Calculated properties

According to HSE06+D3, a 2D slab of MoSSe [#160] (4-layer-thick film) (remark: doubtful) has an E_vac − E_CBM of 3.5 eV.
At the r2SCAN+D4 level, a neutral Li vacancy defect in CsLiMgS2 [#119] (25-atom supercell) shows a total spin moment per cell of 1 μB and a maximum spin magnetic moment on a single atom of 0.149 μB.